First-principles data

* hafnium boride HfB2 in No. 191, Cl_i diffusion: r2SCAN+rVV10 on rescaled r2SCAN geometries (remark: not checked against measurements) migration barrier for diffusion in three dimensions (without zero-point energy) 1.08 eV, migration barrier for diffusion in three dimensions (with zero-point energy from r2SCAN) 1.05 eV
* rhodium silicide RhSi in No. 62, He_i diffusion, He kicks out Si and takes its lattice site en route: PBEsol on rescaled r2SCAN geometries (remark: not checked against measurements) migration barrier for diffusion in three dimensions (without zero-point energy) 1.41 eV, migration barrier for diffusion in three dimensions (with zero-point energy from r2SCAN) 1.36 eV
* Ta in No. 229, B_i diffusion: r2SCAN (remark: this method missed its lab check on diffusivities) migration barrier for diffusion in three dimensions (without zero-point energy) 1.02 eV, migration barrier for diffusion in three dimensions (with zero-point energy) 0.99 eV
* tantalum boride TaB2 in No. 191, F_i diffusion: RPBE on rescaled r2SCAN geometries (remark: not checked against measurements; the real crystal is probably full of vacancies, unlike this ideal one) migration barrier for diffusion in three dimensions (without zero-point energy) 1.05 eV, migration barrier for diffusion in three dimensions (with zero-point energy from r2SCAN) 1.03 eV
* Ni in No. 225, B_i diffusion, ferromagnetically ordered: PBEsol on rescaled RPBE geometries (remark: the same calculation in RPBE missed its lab check on diffusivities) migration barrier for diffusion in three dimensions (without zero-point energy) 1.51 eV, migration barrier for diffusion in three dimensions (with zero-point energy from RPBE) 1.47 eV
* molybdenum nitride MoN in No. 62, Cl_i diffusion, in its equilibrium configuration Cl kicks out a host N atom and occupies its site: RPBE on rescaled r2SCAN geometries (remark: not checked against measurements; the small cell strains the interstitial, raising its energy; the small cell strains the saddle, raising its energy; an unconverged hop may be higher; a lower path may have been missed) migration barrier for diffusion in three dimensions (without zero-point energy) 4.73 eV, migration barrier for diffusion in three dimensions (with zero-point energy from r2SCAN) 4.71 eV
* Re in P63/mmc, C migration by the interstitial mechanism: r2SCAN (remark: this method missed its lab check on diffusivities) migration barrier for diffusion in three dimensions (without zero-point energy) 2.87 eV, migration barrier for diffusion in three dimensions (with zero-point energy) 2.82 eV
* titanium silicide Ti5Si3 in No. 193, Cl_i diffusion: r2SCAN+rVV10 on rescaled r2SCAN geometries (remark: not checked against measurements) migration barrier for diffusion in three dimensions (without zero-point energy) 6.72 eV, migration barrier for diffusion in three dimensions (with zero-point energy from r2SCAN) 6.71 eV
* Co in No. 194, P_i diffusion, ferromagnetically ordered: RPBE (remark: not checked against measurements) migration barrier for diffusion in three dimensions (without zero-point energy) 0.67 eV, migration barrier for diffusion in three dimensions (with zero-point energy) 0.66 eV
* Ru in No. 194, S_i diffusion: r2SCAN (remark: not checked against measurements; the small cell strains the interstitial, raising its energy; the small cell strains the saddle, raising its energy) migration barrier for diffusion in three dimensions (without zero-point energy) 1.08 eV, migration barrier for diffusion in three dimensions (with zero-point energy) 1.07 eV
* tantalum nitride Ta4N3 in No. 139, C_i diffusion, C kicks out N and takes its lattice site en route: r2SCAN (remark: not checked against measurements; a lower path may have been missed) migration barrier for diffusion in three dimensions (without zero-point energy) 4.60 eV, migration barrier for diffusion in three dimensions (with zero-point energy) 4.58 eV
* intermetallic CoAl in No. 221, Br_i diffusion: r2SCAN (remark: not checked against measurements; run without spin, though r2SCAN would give the crystal moments; the small cell strains the interstitial, raising its energy; the small cell strains the saddle, raising its energy) migration barrier for diffusion in three dimensions (without zero-point energy) 0.49 eV, migration barrier for diffusion in three dimensions (with zero-point energy) 0.48 eV
* Al in No. 225, P_i diffusion: r2SCAN (remark: not checked against measurements; the barrier differs much at the rougher settings that chose the path) migration barrier for diffusion in three dimensions (without zero-point energy) 0.22 eV, migration barrier for diffusion in three dimensions (with zero-point energy) 0.21 eV
* titanium aluminum nitride TiAlN2 in No. 141, P_i diffusion, in its equilibrium configuration P kicks out a host N atom and occupies its site: r2SCAN (remark: not checked against measurements; the small cell strains the interstitial, raising its energy; the small cell strains the saddle, raising its energy) migration barrier for diffusion in three dimensions (without zero-point energy) 2.35 eV, migration barrier for diffusion in three dimensions (with zero-point energy) 2.34 eV
* tantalum nitride TaN in No. 187, Cl_i diffusion, in its equilibrium configuration Cl kicks out a host N atom and occupies its site: r2SCAN+rVV10 on rescaled r2SCAN geometries (remark: not checked against measurements; the small cell strains the interstitial, raising its energy; the small cell strains the saddle, raising its energy; a lower path may have been missed; reaching this path from the most stable site may cost more) migration barrier for diffusion in three dimensions (without zero-point energy) 4.59 eV, migration barrier for diffusion in three dimensions (with zero-point energy from r2SCAN) 4.57 eV
* nickel silicide Ni3Si in No. 221, I_i diffusion, in its equilibrium configuration I kicks out a host Si atom and occupies its site: RPBE on rescaled r2SCAN geometries (remark: not checked against measurements; the lowest interstitial has a host atom off its site, which may take a high barrier to reach; the whole cell distorts with the interstitial, so it may depend much on the cell's size; the small cell strains the interstitial, raising its energy; the small cell strains the saddle, raising its energy; a lower path may have been missed; reaching this path from the most stable site may cost more) migration barrier for diffusion in three dimensions (without zero-point energy) 1.79 eV, migration barrier for diffusion in three dimensions (with zero-point energy from r2SCAN) 1.78 eV
* TiB2 in P6/mmm, C migration by the interstitial mechanism: r2SCAN (remark: not checked against measurements; one hop wasn't confirmed by a DFT saddle, so a barrier may be higher; reaching this path from the most stable site may cost more) migration barrier for diffusion in three dimensions (without zero-point energy) 0.70 eV, migration barrier for diffusion in three dimensions (with zero-point energy) 0.64 eV
* titanium silicide TiSi in No. 62, P_i diffusion: RPBE on rescaled r2SCAN geometries (remark: not checked against measurements) migration barrier for diffusion in three dimensions (without zero-point energy) 2.07 eV, migration barrier for diffusion in three dimensions (with zero-point energy from r2SCAN) 2.06 eV
* Cu in No. 225, Br_i diffusion, Br kicks out Cu and takes its lattice site en route: r2SCAN+rVV10 on rescaled r2SCAN geometries (remark: not checked against measurements; the small cell strains the interstitial, raising its energy; the small cell strains the saddle, raising its energy; one hop wasn't confirmed by a DFT saddle, so a barrier may be higher) migration barrier for diffusion in three dimensions (without zero-point energy) 0.39 eV, migration barrier for diffusion in three dimensions (with zero-point energy from r2SCAN) 0.37 eV
* titanium silicide TiSi2 in No. 63, P_i diffusion, in its equilibrium configuration P kicks out a host Si atom and occupies its site: r2SCAN (remark: not checked against measurements; the lowest interstitial has a host atom off its site, which may take a high barrier to reach; in the undisturbed crystal it would dissolve less, bind to vacancies more strongly and perhaps move faster; a lower path may have been missed; reaching this path from the most stable site may cost more) migration barrier for diffusion in three dimensions (without zero-point energy) 1.49 eV, migration barrier for diffusion in three dimensions (with zero-point energy) 1.49 eV
* intermetallic RhAl in No. 221, P_i diffusion: PBEsol on rescaled r2SCAN geometries (remark: not checked against measurements; the small cell strains the interstitial, raising its energy; the small cell strains the saddle, raising its energy) migration barrier for diffusion in three dimensions (without zero-point energy) 0.59 eV, migration barrier for diffusion in three dimensions (with zero-point energy from r2SCAN) 0.57 eV